Computed values

We ran r²SCAN+rVV10 on the reaction Mo(PhEt)2 → Mo(PhEt)* + PhEt (Mo(PhEt)2 = bis(ethylbenzene)molybdenum) on amorphous Si2N2O with 1.7 NH2, 3.4 OH and 3.4 NH per nm² (1.18 nm² cell) (remark: a structure isn't fully relaxed; its edge-sharing tetrahedra may be unusually reactive; one patch of a glass that a learned potential made; the slab has a lower form) and found that its length of the Mo-N bond created by the reaction, measured in the product is 2.35 angstrom.